Calculated properties

According to r2SCAN+U shifted to the HSE06 gap, CrRa₂F₆ (Cmce, orthorhombic) has a long-wavelength limit of the optical refractive index n∞ of 1.61, an electronic dielectric constant of 2.59, a real part of the complex refractive index at 589 nm of 1.63, a Δn(λ → ∞) of 0.025, a birefringence at 589 nm of 0.038 and an Abbe number Vd of 41.
At the r²SCAN level, PdRh₄Ru₂ (R-3m, rhombohedral) shows a ruthenium electric field gradient (Vzz) of 1.55 ×10²¹ V/m², an electric field gradient asymmetry η at the ruthenium nucleus of 0.00, a Ru quadrupolar coupling constant CQ (absolute value) of 17.2 MHz, a Ru NQR frequency ν_NQR (highest line) of 5.17 MHz, a palladium electric field gradient (Vzz) of 2.63 ×10²¹ V/m² and an electric field gradient asymmetry η at the palladium nucleus of 0.00.
According to r2SCAN+U+rVV10, MnCu₂Cs₃Cl₉ (P-3m1, trigonal) has an average Cs Bader charge of 0.86 e, an average Cu Bader charge of 0.93 e, an average Mn Bader charge of 1.52 e and an average Cl Bader charge of -0.66 e.
At the r²SCAN level, Cr2Ni5Rh2 (C2/m) shows a worst-axis ρ0λ of 14.4 ×10⁻¹⁶ Ω m².
According to r²SCAN, HgLa₂Ge₂ (P4/mbm, tetragonal) has an electron occupation of the 4s subshell per germanium atom of 1.4, a centroid of the occupied Ge 4s PDOS (EF = 0) of -8.16 eV, an electron occupation of the 4p subshell per germanium atom of 2.9 and a centroid of the occupied Ge 4p PDOS (EF = 0) of -2.12 eV.
At the r²SCAN level, Mo₅Nb₄Zr (P4/mmm, tetragonal) shows an electronic DOS at the Fermi energy of 0.77 per eV per atom.
According to r²SCAN, BiNiGd (F-43m, cubic) has a mean Gd spin magnetic moment including the spin polarization it induces of 7 μ_B.
According to r²SCAN, IrCaBa₃O₆ (R-3c, rhombohedral) has a Ca quadrupolar coupling constant CQ (absolute value) of 5.88 MHz, a Ca NQR frequency ν_NQR (highest line) of 1.26 MHz, an oxygen electric field gradient (Vzz) of 9.56 ×10²¹ V/m², an electric field gradient asymmetry η at the oxygen nucleus of 0.06, an O quadrupolar coupling constant CQ (absolute value) of 5.92 MHz and an O NQR frequency ν_NQR (highest line) of 1.77 MHz.